Zr6Bi2Sb [P-62m] was studied in r2SCAN, where its real part of the dielectric function at 633 nm equals -5.4 and its ε2 at 633 nm equals 21.
Within r2SCAN, intermetallic LaAg2Ga [Amm2, no. 38] is found to have a real part of the dielectric function at 633 nm of -5.4 and an ε2 at 633 nm of 21.
Within r2SCAN, intermetallic La5NiAu2 [Pbam, no. 55] is found to have a real part of the dielectric function at 633 nm of -10 and an ε2 at 633 nm of 19.
Within r2SCAN, intermetallic Cu8Au4In [Pmm2, no. 25] is found to have a real part of the dielectric function at 633 nm of -12 and an ε2 at 633 nm of 14.
La6Ir2SeS3 [C2/m, no. 12] was studied in r²SCAN+rVV10, where its real part of the dielectric function at 633 nm equals 5.5 and its ε2 at 633 nm equals 3.0.
intermetallic SrCaPt2Ga2 [P-3m1, no. 164] was studied in r2SCAN, where its real part of the dielectric function at 633 nm equals -9.5 and its ε2 at 633 nm equals 13.
Within r2SCAN, delta-AuSn [P63/mmc, no. 194] is found to have a real part of the dielectric function at 633 nm of -30 and an ε2 at 633 nm of 24.
Within r2SCAN, strontium copper aluminum silicide (SrCuAl2Si) [I4mm, no. 107] is found to have a real part of the dielectric function at 633 nm of 12 and an ε2 at 633 nm of 16.
intermetallic La2PtAu [Pmc21, no. 26] was studied in r2SCAN, where its real part of the dielectric function at 633 nm equals -3.0 and its ε2 at 633 nm equals 11.
intermetallic Y3Au2Al4 [C2/m, no. 12] was studied in r2SCAN, where its real part of the dielectric function at 633 nm equals -4.2 and its ε2 at 633 nm equals 15.
Cu2Zn8Ga [C2/m] was studied in r2SCAN, where its real part of the dielectric function at 633 nm equals -22 and its ε2 at 633 nm equals 44.
Within r2SCAN, LaNi2Ga2 [Fddd] is found to have a real part of the dielectric function at 633 nm of -2.7 and an ε2 at 633 nm of 14.
Within r2SCAN, intermetallic Ta4NbMn [P4/mmm, no. 123] is found to have a real part of the dielectric function at 633 nm of -1.4 and an ε2 at 633 nm of 24.
Within r2SCAN, cerium osmium nitride (Ce2OsN3) [Immm, no. 71] is found to have a real part of the dielectric function at 633 nm of -7.3 and an ε2 at 633 nm of 14.
CaRh2GaSi [I4mm] was studied in r2SCAN, where its real part of the dielectric function at 633 nm equals -0.39 and its ε2 at 633 nm equals 18.
Within r2SCAN, rock-salt tin(II) sulfide [Fm-3m, no. 225] is found to have a real part of the dielectric function at 633 nm of 20 and an ε2 at 633 nm of 24.
Within r2SCAN, intermetallic Ti5Co2 [C2/c, no. 15] is found to have a real part of the dielectric function at 633 nm of 5.0 and an ε2 at 633 nm of 26.
intermetallic Sc3CoNi2 [P4/mmm, no. 123] was studied in r2SCAN, where its real part of the dielectric function at 633 nm equals 0.92 and its ε2 at 633 nm equals 9.7.
Within r2SCAN, intermetallic Sc4Mg3In [R-3m, no. 166] is found to have a real part of the dielectric function at 633 nm of -3.7 and an ε2 at 633 nm of 17.
Within r2SCAN, intermetallic La2RhIn8 [P4/mmm, no. 123] is found to have a real part of the dielectric function at 633 nm of -10 and an ε2 at 633 nm of 27.
intermetallic TmRhIn [P-62m, no. 189] was studied in r2SCAN, where its real part of the dielectric function at 633 nm equals -1.5 and its ε2 at 633 nm equals 12.
Within r2SCAN, SrSc4Au5 [P4/mmm] is found to have a real part of the dielectric function at 633 nm of -3.0 and an ε2 at 633 nm of 7.0.
Within r2SCAN, Mn2TeSe2 [Immm, no. 71] is found to have a real part of the dielectric function at 633 nm of 2.6 and an ε2 at 633 nm of 12.
Within r2SCAN, intermetallic ScHfTi [Cmcm, no. 63] is found to have a real part of the dielectric function at 633 nm of 4.7 and an ε2 at 633 nm of 27.
Within r2SCAN, intermetallic Y2Al3Sn4 [Cmce, no. 64] is found to have a real part of the dielectric function at 633 nm of -6.2 and an ε2 at 633 nm of 34.
zirconium indium nitride (Zr2InN) [R-3m, no. 166] was studied in r2SCAN, where its real part of the dielectric function at 633 nm equals 0.38 and its ε2 at 633 nm equals 26.
intermetallic HfAg3Zn12 [P4/mmm, no. 123] was studied in r2SCAN, where its real part of the dielectric function at 633 nm equals -15 and its ε2 at 633 nm equals 26.
Within r2SCAN, intermetallic Mg3Ga4 [Immm, no. 71] is found to have a real part of the dielectric function at 633 nm of -29 and an ε2 at 633 nm of 31.
Sr2La4Sb3N2 [I4/mmm] was studied in r²SCAN+rVV10, where its real part of the dielectric function at 633 nm equals 9.5 and its ε2 at 633 nm equals 5.3.
yttrium platinum arsenide (Y2Pt8As) [Amm2, no. 38] was studied in r2SCAN, where its real part of the dielectric function at 633 nm equals -6.0 and its ε2 at 633 nm equals 22.
Within r2SCAN, intermetallic Pd2Au3Bi4 [C2/m, no. 12] is found to have a real part of the dielectric function at 633 nm of -4.4 and an ε2 at 633 nm of 23.
Within r2SCAN, zirconium zinc nitride (Zr2ZnN) [Cmcm, no. 63] is found to have a real part of the dielectric function at 633 nm of 0.73 and an ε2 at 633 nm of 24.